Formula; Symmetry; System; Functional; Remark; Result; expt.
Cu4OS; P-43m; (110) slab, slab thickness = 9.6 Å; LAK; -; conduction band minimum below the vacuum level 5.0 eV; -
Mg5CdSe4S2; Cm; -; PBEsol; -; enthalpy of formation -1.2 eV/atom; -
Nb2CN; C2/m; (100) slab, slab thickness = 6.7 Å; r2SCAN+rVV10; -; workfunction 3.4 eV; -
Sn2PbCdZnSe5; Cm; -; AM05; doubtful: it includes the strain energy of another functional's geometry; enthalpy of formation -0.4 eV/atom; -
SnGeSe2; P2_1/m; -; HSE06@PBE; -; calculated bandgap energy 0.9 eV; -
Ga2AlNP2; Imm2; (100) surface, 3.6 Å film; PBEsol; -; γ_surf 0.8 J m-2; -
KZnBi; P4/nmm; (100) slab, slab thickness = 11.8 Å; PBEsol; -; workfunction 3.1 eV; -
KScHfSnO6; Pm; -; PW91; doubtful: the cell and its end members may not have kept one structure; energy relative to the composition-weighted average of KScSn2O6 and KScHf2O6 in their Pmm2 forms -2.762 meV atom⁻¹; -
Al4As3P; P-43m; neutral P vacancy, 32-atom cell, from the pure elements; r2SCAN; -; E_form 5.0 eV; -
MgPb3O4; I4mm; 2D sheet, 1 monolayer; rev-vdW-DF2; -; calculated bandgap energy 2.6 eV; -
ZnGeN2; R3m; (11-20) slab, slab thickness = 6.4 Å; r2SCANh; -; conduction band minimum below the vacuum level 4.6 eV; -
PdNi3; Pmmm; -; MEAM (force field); without LO-TO splitting; top zone-centre optical mode 285 cm-1; -
LaAsTe; Pnma; (010) slab, slab thickness = 8.3 Å; PBEsol+D3; doubtful: it includes the strain energy of another functional's geometry; γ_surf 1.2 J m-2; -
ZrRuSi2; Pmc2_1; (010) slab, slab thickness = 7.1 Å; PBE; -; electronic density of states near the Fermi level (within about 0.2 eV) 0.803 states/eV per atom; -
TaNbC2; P-6m2; neutral Nb-on-Ta antisite, 32-atom cell, from the pure elements; PBEsol; -; E_form 0.0 eV; -
Pb2STe; R-3m; (11-20) surface, 6.7 Å film; PBE; -; workfunction 4.4 eV; -
NiCuAl2; Cm; -; PET-OMat-S (machine-learned potential); -; enthalpy of formation -0.4 eV/atom; -
fluorite-type Al2Cu; Fm-3m; (110) slab, slab thickness = 4.1 Å; LDA; doubtful: it includes the strain energy of another functional's geometry; γ_surf 1.5 J m-2; -
InGaSSe; P-6m2; neutral Ga-on-In antisite, 32-atom cell; PBE+D3(BJ); -; "average outward displacement of the defect's nearest neighbors -0.137 Å; displacement d_max of the most displaced host atom 0.171 Å"; -
CaMgAsBr; Pmm2; neutral magnesium vacancy (V_Mg), 32-atom simulation cell, with respect to the elemental phases; PET-OMat-S (machine-learned potential); -; E_form 2.6 eV; -
MgCd2ZnO4; Pm; neutral cadmium vacancy (V_Cd) (site 2 of 2), periodic cell with 32 atoms; PBEsol; -; "total spin magnetic moment of the cell 1.955 μ_B; largest local magnetic moment (spin contribution) 0.234 μ_B"; -
ZrMo2S6; Cm; -; optB88-vdW; -; electronic density of states near the Fermi level (within about 0.4 eV) 0.516 states/eV per atom; -
CsCl-type CsBr; Pm-3m; Te substituting for Br, 1 in 16; LDA; -; "total spin magnetic moment of the cell 1 μ_B; largest local magnetic moment (spin contribution) 0.791 μ_B"; -
Pb4SnSe4Te; R3m; -; vdW-DF2; doubtful: it includes the strain energy of another functional's geometry; enthalpy of formation -0.5 eV/atom; -
Ru3Ti2Al; P-3m1; -; PBEsol; -; "D_calc 8.557 g/cc; mean NN distance 2.575 Å; a 4.294 Å; c 5.175 Å; avg. distance from Al to its 8 NNs 2.625 Å; avg. distance from Ti to its 8 NNs 2.612 Å"; -
cubic PdSe2; -; -; PBE; -; enthalpy of formation -0.3 eV/atom; -
KI; Fm-3m; (001) surface, 7.2 Å film; HSE06@PBE; -; calculated bandgap energy 4.9 eV; bulk KI (NaCl structure, Fm-3m): band gap 6.07 eV
HfTiGe2Si2; F222; -; r2SCAN; -; electronic density of states near the Fermi level (within about 0.2 eV) 0.330 states/eV per atom; -
WSSe; P-3m1; sheet, 2 layers; r2SCAN+D3(BJ); -; VBM depth below vacuum 4.7 eV; -
InGaNAs; R3m; -; r2SCAN; -; calculated bandgap energy 0.0 eV; -
EuGe2-type CaSi2; -; -; LDA; -; "electronic density of states near the Fermi level (within about 0.2 eV) 0.204 states/eV per atom; mean Fermi velocity ⟨v_F⟩ 6.509 10⁵ m/s"; -
quartz-type GeO2; -; (0001) slab, slab thickness = 9.6 Å; PBE; -; "mean NN distance 1.770 Å; slab thickness between the outermost nuclei 7.192 Å; shortest interatomic distance d_min 1.763 Å"; -